Computed values

formula	system	method	remark	result
amorphous InGaZnO_x (In/Ga/Zn molar ratio 2/1/1)	O atom (bonded to 3 In and 1 Zn; to 3 In without the defect; 3.55 Å from the defect) at interstitial H (charge -1; as a hydroxyl; nearest metals In at 2.4 Å, Ga at 2.5 Å, In at 2.8 Å, In at 2.8 Å and In at 3.2 Å)	LAK on r2SCAN geometries	such values missed their lab check; a learned potential made the glass; it may ionize in a larger cell; metals trap two of the electrons, and in HSE06 such forms are almost never as stable as charge +1; includes a lasting rearrangement of the glass	¹⁷O C_Q 3.60 MHz
a-InGaZnO4	O atom (bonded to 1 In, 1 Ga and 2 Zn; 2.47 Å from the defect) at an O vacancy holding one H (charge -1; as H on metal; the missing O was bonded to 1 Ga and 3 Zn; nearest metals Zn at 1.6 Å, Zn at 1.8 Å, Ga at 1.9 Å, Zn at 2.0 Å and In at 3.4 Å)	DFT-r2SCAN	such values missed their lab check; a learned potential made the glass; metals trap two of the electrons, and in HSE06 such forms are almost never as stable as charge +1	¹⁷O C_Q -2.27 MHz; asymmetry parameter η of the electric field gradient tensor 0.54
amorphous InGaZnO_x (In/Ga/Zn molar ratio 3/1/1)	O atom (bonded to 4 In; 2.62 Å from the defect) at interstitial H (charge +1; as a hydroxyl; nearest metals In at 2.6 Å, Ga at 2.7 Å, In at 2.7 Å, In at 2.9 Å and In at 3.0 Å)	HSE06 on r2SCAN geometries	such values missed their lab check; a learned potential made the glass	¹⁷O C_Q -3.42 MHz
In-Ga-O in the amorphous phase (In:Ga at. ratio 2:1)	O atom (bonded to 2 In and 1 Ga; 2.83 Å from the defect) at an O vacancy (charge 0; the missing O was bonded to 1 In and 2 Ga; nearest metals In at 1.8 Å, Ga at 1.8 Å, Ga at 2.7 Å, Ga at 3.0 Å and In at 3.6 Å)	HSE06 on r2SCAN geometries	such values missed their lab check; a learned potential made the glass; the structure isn't a minimum in HSE06; it may ionize in a larger cell	¹⁷O C_Q 5.61 MHz
amorphous InGaZnO_x (In/Ga/Zn molar ratio 5/1/3)	O atom (bonded to 1 Ga and 3 Zn; 3.19 Å from the defect) at interstitial H (charge -1; as H on metal; nearest metals In at 2.0 Å, In at 2.0 Å, Zn at 2.6 Å, Zn at 3.0 Å and Ga at 3.2 Å)	DFT-r2SCAN	such values missed their lab check; a learned potential made the glass; usually not the lowest form at this charge	¹⁷O C_Q 3.10 MHz; asymmetry parameter η of the electric field gradient tensor 0.57
Ga-Zn-O in the amorphous phase (Ga:Zn at. ratio 5:1)	O atom (bonded to 3 Ga; 2.45 Å from the defect) at an O vacancy with one H 4.0 Å away (charge +1; as H on metal; the missing O was bonded to 3 Ga; the metals nearest to the vacant site are Ga at 1.7 Å, Ga at 2.1 Å, Ga at 2.4 Å, Ga at 3.0 Å and Ga at 3.4 Å)	LAK on r2SCAN geometries	such values missed their lab check; a learned potential made the glass; includes a lasting rearrangement of the glass	¹⁷O C_Q 4.62 MHz
amorphous InGaZnO_x (In/Ga/Zn molar ratio 1/2/1)	O atom (bonded to 1 In, 1 Ga and 1 Zn; 2.70 Å from the defect) at an O vacancy (charge +2; the missing O was bonded to 1 In, 2 Ga and 1 Zn; nearest metals In at 2.2 Å, Ga at 2.3 Å, Ga at 2.3 Å, Zn at 2.4 Å and Ga at 3.2 Å)	HSE06 on r2SCAN geometries	such values missed their lab check; a learned potential made the glass; includes a lasting rearrangement of the glass	¹⁷O C_Q 6.07 MHz
amorphous In-Zn oxide (In:Zn = 1:3)	O atom (bonded to 1 In and 3 Zn at 1.94 to 2.15 Å), defect-free, quenched sample 7	r2SCAN with semicore states	such values missed their lab check; a learned potential made the glass	¹⁷O C_Q -1.60 MHz